[DFT (r2SCAN)] GaHfSe (space group P4/nmm, No. 129): ρλ figure of merit along the worst transport axis = 83.7 ×10⁻¹⁶ Ω m²
[DFT (r2SCAN)] MgRh2Zn2 (space group P4/mbm): 450 nm reflectance = 52 %, 550 nm reflectance = 56 %, 633 nm reflectance = 57 %, 650 nm reflectance = 57 %